Simulation summary

ordered BaTe0.2S0.8 [C2/m], conduction-band electrons | HSE06 + spin-orbit coupling | S (900 K, doping 1e+18 cm⁻³) -640 μV/K | S (900 K, doping 1e+19 cm⁻³) -442 μV/K | S (900 K, doping 1e+20 cm⁻³) -248 μV/K | S (900 K, doping 1e+21 cm⁻³) -80 μV/K
Y7ScO12 [C2/c], p-type carriers | r2SCAN + spin-orbit coupling (remark: The holes are so heavy that they may hop rather than move in bands, which the calculation assumes) | S (900 K, doping 1e+18 cm⁻³) 842 μV/K | S (900 K, doping 1e+19 cm⁻³) 644 μV/K | S (900 K, doping 1e+20 cm⁻³) 445 μV/K | S (900 K, doping 1e+21 cm⁻³) 247 μV/K
Bi4SnS7 [P-3m1], conduction-band electrons | r2SCAN + spin-orbit coupling (remark: The undoped crystal's own electrons and holes change the coefficient by 10 μV/K or more up to 10¹⁸ per cm³ at 300 K, up to 10¹⁹ at 600 K and up to 10¹⁹ at 900 K, and the second set's often at heavier doping and lower temperature too. Those values hang on the gap, and on giving electrons and holes the same relaxation time. r2SCAN usually makes a gap too narrow. HSE06 gives these bands a gap of 0.50 eV) | S (900 K, doping 1e+18 cm⁻³) -113 μV/K | S (900 K, doping 1e+19 cm⁻³) -121 μV/K | S (900 K, doping 1e+20 cm⁻³) -115 μV/K
DyNiBi [F-43m], conduction-band electrons | hybrid DFT (HSE06) | S (900 K, doping 1e+18 cm⁻³) 30 μV/K | S (900 K, doping 1e+19 cm⁻³) -38 μV/K | S (900 K, doping 1e+20 cm⁻³) -257 μV/K | S (900 K, doping 1e+21 cm⁻³) -118 μV/K
ScTiTaO6 [P42nm], electrons | HSE06 + spin-orbit coupling | S (900 K, doping 1e+18 cm⁻³) -789 μV/K | S (900 K, doping 1e+19 cm⁻³) -591 μV/K | S (900 K, doping 1e+20 cm⁻³) -392 μV/K | S (900 K, doping 1e+21 cm⁻³) -196 μV/K
YCrO4F [C2/m], conduction-band electrons | HSE06 + spin-orbit coupling | S (900 K, doping 1e+18 cm⁻³) -740 μV/K | S (900 K, doping 1e+19 cm⁻³) -542 μV/K | S (900 K, doping 1e+20 cm⁻³) -346 μV/K | S (900 K, doping 1e+21 cm⁻³) -166 μV/K
Bi2TeI [R-3m], p-type carriers | HSE06 + spin-orbit coupling | S (900 K, doping 1e+18 cm⁻³) 11 μV/K | S (900 K, doping 1e+19 cm⁻³) 12 μV/K | S (900 K, doping 1e+20 cm⁻³) 25 μV/K | S (900 K, doping 1e+21 cm⁻³) 33 μV/K
Sr2Ca2P2O [I4/mmm], p-type carriers | r2SCAN + spin-orbit coupling | S (900 K, doping 1e+18 cm⁻³) 717 μV/K | S (900 K, doping 1e+19 cm⁻³) 519 μV/K | S (900 K, doping 1e+20 cm⁻³) 322 μV/K | S (900 K, doping 1e+21 cm⁻³) 139 μV/K
RuSi2 [Cmce], conduction-band electrons | HSE06 + spin-orbit coupling | S (900 K, doping 1e+18 cm⁻³) -720 μV/K | S (900 K, doping 1e+19 cm⁻³) -547 μV/K | S (900 K, doping 1e+20 cm⁻³) -355 μV/K | S (900 K, doping 1e+21 cm⁻³) -191 μV/K
TeSe3O [P1], electrons | r2SCAN + spin-orbit coupling (remark: The undoped crystal's own electrons and holes change the coefficient by 10 μV/K or more up to 10¹⁸ per cm³ at 900 K, and the second set's often at heavier doping and lower temperature too. Those values hang on the gap, and on giving electrons and holes the same relaxation time. r2SCAN usually makes a gap too narrow. HSE06 gives these bands a gap of 1.70 eV) | S (900 K, doping 1e+18 cm⁻³) -694 μV/K | S (900 K, doping 1e+19 cm⁻³) -537 μV/K | S (900 K, doping 1e+20 cm⁻³) -340 μV/K | S (900 K, doping 1e+21 cm⁻³) -148 μV/K
Ca3Cu2Zn2P4 [P-3m1], conduction-band electrons | HSE06 + spin-orbit coupling | S (900 K, doping 1e+18 cm⁻³) 73 μV/K | S (900 K, doping 1e+19 cm⁻³) -407 μV/K | S (900 K, doping 1e+20 cm⁻³) -328 μV/K | S (900 K, doping 1e+21 cm⁻³) -156 μV/K
TlIn3S5 [C2/m], conduction-band electrons | r2SCAN + spin-orbit coupling | S (900 K, doping 1e+18 cm⁻³) -703 μV/K | S (900 K, doping 1e+19 cm⁻³) -505 μV/K | S (900 K, doping 1e+20 cm⁻³) -310 μV/K | S (900 K, doping 1e+21 cm⁻³) -132 μV/K
CaBi3O6 [R-3], p-type carriers | r2SCAN + spin-orbit coupling (remark: The undoped crystal's own electrons and holes change the coefficient by 10 μV/K or more up to 10²¹ per cm³ at 300 K, up to 10²¹ at 600 K and up to 10²¹ at 900 K, and the second set's often at heavier doping and lower temperature too. Those values hang on the overlap, and on giving electrons and holes the same relaxation time. r2SCAN can close a real gap. HSE06 gives these bands no gap) | S (900 K, doping 1e+18 cm⁻³) 20 μV/K | S (900 K, doping 1e+19 cm⁻³) 20 μV/K | S (900 K, doping 1e+20 cm⁻³) 18 μV/K | S (900 K, doping 1e+21 cm⁻³) 3 μV/K
Ca2ScNbO6 [P21/c], electrons | HSE06 + spin-orbit coupling | S (900 K, doping 1e+18 cm⁻³) -771 μV/K | S (900 K, doping 1e+19 cm⁻³) -572 μV/K | S (900 K, doping 1e+20 cm⁻³) -377 μV/K | S (900 K, doping 1e+21 cm⁻³) -194 μV/K
BaGaNbO5 [C2/c], p-type carriers | r2SCAN + spin-orbit coupling | S (900 K, doping 1e+18 cm⁻³) 835 μV/K | S (900 K, doping 1e+19 cm⁻³) 636 μV/K | S (900 K, doping 1e+20 cm⁻³) 438 μV/K | S (900 K, doping 1e+21 cm⁻³) 244 μV/K
CdIn2SiAs4 [I-42m], p-type carriers | r2SCAN + spin-orbit coupling (remark: The undoped crystal's own electrons and holes change the coefficient by 10 μV/K or more up to 10¹⁹ per cm³ at 900 K, and the second set's often at heavier doping and lower temperature too. Those values hang on the gap, and on giving electrons and holes the same relaxation time. r2SCAN usually makes a gap too narrow. HSE06 gives these bands a gap of 0.94 eV) | S (900 K, doping 1e+18 cm⁻³) 170 μV/K | S (900 K, doping 1e+19 cm⁻³) 463 μV/K | S (900 K, doping 1e+20 cm⁻³) 283 μV/K | S (900 K, doping 1e+21 cm⁻³) 125 μV/K
CuScS2 [P3m1], p-type carriers | r2SCAN + spin-orbit coupling (remark: The undoped crystal's own electrons and holes change the coefficient by 10 μV/K or more up to 10¹⁸ per cm³ at 900 K, and the second set's often at heavier doping and lower temperature too. Those values hang on the gap, and on giving electrons and holes the same relaxation time. r2SCAN usually makes a gap too narrow. HSE06 gives these bands a gap of 1.89 eV) | S (900 K, doping 1e+18 cm⁻³) 556 μV/K | S (900 K, doping 1e+19 cm⁻³) 530 μV/K | S (900 K, doping 1e+20 cm⁻³) 337 μV/K | S (900 K, doping 1e+21 cm⁻³) 157 μV/K
Ta2PdSe6 [C2/m], p-type carriers | HSE06 + spin-orbit coupling | S (900 K, doping 1e+18 cm⁻³) -10 μV/K | S (900 K, doping 1e+19 cm⁻³) -10 μV/K | S (900 K, doping 1e+20 cm⁻³) -6 μV/K | S (900 K, doping 1e+21 cm⁻³) 6 μV/K
ordered Sr0.25Ca0.75O [Pm-3m], p-type carriers | r2SCAN + spin-orbit coupling | S (900 K, doping 1e+18 cm⁻³) 848 μV/K | S (900 K, doping 1e+19 cm⁻³) 650 μV/K | S (900 K, doping 1e+20 cm⁻³) 452 μV/K | S (900 K, doping 1e+21 cm⁻³) 259 μV/K
Cu2InGaTe4 [I-42m], electrons | HSE06 + spin-orbit coupling | S (900 K, doping 1e+18 cm⁻³) -345 μV/K | S (900 K, doping 1e+19 cm⁻³) -306 μV/K | S (900 K, doping 1e+20 cm⁻³) -139 μV/K
CaFe2O4-type BaLa2O4, p-type carriers | r2SCAN + spin-orbit coupling (remark: The holes are so heavy that they may hop rather than move in bands, which the calculation assumes) | S (900 K, doping 1e+18 cm⁻³) 831 μV/K | S (900 K, doping 1e+19 cm⁻³) 632 μV/K | S (900 K, doping 1e+20 cm⁻³) 434 μV/K | S (900 K, doping 1e+21 cm⁻³) 239 μV/K
Y4C3 [I-43d], p-type carriers | r2SCAN + spin-orbit coupling (remark: The undoped crystal's own electrons and holes change the coefficient by 10 μV/K or more up to 10¹⁸ per cm³ at 900 K, and the second set's often at heavier doping and lower temperature too. Those values hang on the gap, and on giving electrons and holes the same relaxation time. r2SCAN usually makes a gap too narrow. HSE06 gives these bands a gap of 1.13 eV) | S (900 K, doping 1e+18 cm⁻³) 402 μV/K | S (900 K, doping 1e+19 cm⁻³) 391 μV/K | S (900 K, doping 1e+20 cm⁻³) 207 μV/K | S (900 K, doping 1e+21 cm⁻³) 71 μV/K
Ag3PSe4 [I-42m], electrons | r2SCAN + spin-orbit coupling (remark: The undoped crystal's own electrons and holes change the coefficient by 10 μV/K or more up to 10¹⁸ per cm³ at 900 K, and the second set's often at heavier doping and lower temperature too. Those values hang on the gap, and on giving electrons and holes the same relaxation time. r2SCAN usually makes a gap too narrow. HSE06 gives these bands a gap of 1.29 eV) | S (900 K, doping 1e+18 cm⁻³) -269 μV/K | S (900 K, doping 1e+19 cm⁻³) -206 μV/K | S (900 K, doping 1e+20 cm⁻³) -108 μV/K
Ba2Mg2Sb3 [C2/m], p-type carriers | HSE06 + spin-orbit coupling | S (900 K, doping 1e+18 cm⁻³) 150 μV/K | S (900 K, doping 1e+19 cm⁻³) 360 μV/K | S (900 K, doping 1e+20 cm⁻³) 195 μV/K | S (900 K, doping 1e+21 cm⁻³) 31 μV/K
Ag2BeSnS4 [I-42m], p-type carriers | HSE06 + spin-orbit coupling | S (900 K, doping 1e+18 cm⁻³) 757 μV/K | S (900 K, doping 1e+19 cm⁻³) 560 μV/K | S (900 K, doping 1e+20 cm⁻³) 363 μV/K | S (900 K, doping 1e+21 cm⁻³) 178 μV/K
AgAlSnS4 [Imma], p-type carriers | r2SCAN + spin-orbit coupling (remark: The undoped crystal's own electrons and holes change the coefficient by 10 μV/K or more up to 10¹⁹ per cm³ at 900 K, and the second set's often at heavier doping and lower temperature too. Those values hang on the gap, and on giving electrons and holes the same relaxation time. r2SCAN usually makes a gap too narrow. HSE06 gives these bands a gap of 1.41 eV) | S (900 K, doping 1e+18 cm⁻³) 121 μV/K | S (900 K, doping 1e+19 cm⁻³) 575 μV/K | S (900 K, doping 1e+20 cm⁻³) 398 μV/K | S (900 K, doping 1e+21 cm⁻³) 204 μV/K
ZnSc2O4 spinel, conduction-band electrons | r2SCAN + spin-orbit coupling | S (900 K, doping 1e+18 cm⁻³) -547 μV/K | S (900 K, doping 1e+19 cm⁻³) -350 μV/K | S (900 K, doping 1e+20 cm⁻³) -168 μV/K
ordered MgTe0.75S0.25 [Pmn21], p-type carriers | r2SCAN + spin-orbit coupling | S (900 K, doping 1e+18 cm⁻³) 741 μV/K | S (900 K, doping 1e+19 cm⁻³) 543 μV/K | S (900 K, doping 1e+20 cm⁻³) 346 μV/K | S (900 K, doping 1e+21 cm⁻³) 156 μV/K
elpasolite Rb2KGaF6, p-type carriers | r2SCAN + spin-orbit coupling (remark: The holes are so heavy that they may hop rather than move in bands, which the calculation assumes) | S (900 K, doping 1e+18 cm⁻³) 919 μV/K | S (900 K, doping 1e+19 cm⁻³) 721 μV/K | S (900 K, doping 1e+20 cm⁻³) 522 μV/K | S (900 K, doping 1e+21 cm⁻³) 323 μV/K
Ag2S2O7 [P-1], electrons | HSE06 + spin-orbit coupling | S (900 K, doping 1e+18 cm⁻³) -549 μV/K | S (900 K, doping 1e+19 cm⁻³) -352 μV/K | S (900 K, doping 1e+20 cm⁻³) -168 μV/K
Bi2OSe2 [Cmc21], p-type carriers | HSE06 + spin-orbit coupling | S (900 K, doping 1e+18 cm⁻³) 393 μV/K | S (900 K, doping 1e+19 cm⁻³) 456 μV/K | S (900 K, doping 1e+20 cm⁻³) 270 μV/K | S (900 K, doping 1e+21 cm⁻³) 125 μV/K
half-Heusler ScNiBi, p-type carriers | r2SCAN + spin-orbit coupling (remark: The undoped crystal's own electrons and holes change the coefficient by 10 μV/K or more up to 10¹⁸ per cm³ at 300 K, up to 10²⁰ at 600 K and up to 10²⁰ at 900 K, and the second set's often at heavier doping and lower temperature too. Those values, of which some even have their sign reversed, hang on the gap, and on giving electrons and holes the same relaxation time. HSE06 gives these bands a gap of 0.18 eV) | S (900 K, doping 1e+18 cm⁻³) -2 μV/K | S (900 K, doping 1e+19 cm⁻³) 15 μV/K | S (900 K, doping 1e+20 cm⁻³) 132 μV/K | S (900 K, doping 1e+21 cm⁻³) 93 μV/K